According to r²SCAN, glaserite tripotassium sodium disulfate has a ΔEf of -2.03 eV per atom. According to r²SCAN, NaPd2Zn3 [P6/mmm] has a ΔEf of -0.41 eV per atom. According to r²SCAN+U+rVV10, Rb2CrCl6 [Fm-3m] has a ΔEf of -1.65 eV per atom. At the r²SCAN level, Ba3Cr2O8 [C2] shows a ΔEf of -2.73 eV per atom. According to r²SCAN+rVV10, BeNi2Mn2 [P4/mmm] has a ΔEf of -0.27 eV per atom. At the r²SCAN level, lutetium fluoride (LuF3) [P63/m] shows a ΔEf of -4.38 eV per atom. As measured, LuF3 (Pnma) has a formation enthalpy of -1701 kJ/mol (298 K). At the r²SCAN+rVV10 level, BaSiH2 [Pnma] shows a ΔEf of -0.47 eV per atom. At the r²SCAN+rVV10 level, sodium tetratungstate (Na2W4O13) [I-4m2] shows a ΔEf of -2.31 eV per atom. In the lab, Na2W4O13 (P-1) shows a formation enthalpy of -4146 kJ/mol, or -2.262 eV/atom. At the r²SCAN level, CuLi4F6 [C2/m] shows a ΔEf of -2.75 eV per atom. At the r²SCAN+rVV10 level, CaBiO2Cl [Cmcm] shows a ΔEf of -2.27 eV per atom. According to r²SCAN, Ba2CaBN3 [P4/mmm] has a ΔEf of -1.01 eV per atom. According to r²SCAN, SrNaN [P4/nmm] has a ΔEf of -0.20 eV per atom.